A Zn atom (bonded to 4 O and 1 H; to 4 O without the defect; 1.86 Å from the defect) at interstitial H (charge -1; as H on metal; nearest metals In at 1.8 Å, Zn at 1.9 Å, In at 2.7 Å, Zn at 2.8 Å and Zn at 3.6 Å) in amorphous indium gallium zinc oxide with an atomic ratio of In:Ga:Zn = 5:1:3 was studied in DFT (r2SCAN) (remark: such values missed their lab check; a learned potential made the glass; usually not the lowest form at this charge), where its ⁶⁷Zn quadrupole coupling C_Q (eQV_zz/h) equals -10.8 MHz and its η_Q equals 0.26.